formula	symmetry	method	calculated Eg^dir [eV]
Ge2 Pb4 S3 Se3	C2/m, No. 12	HSE12s+SOC	0.356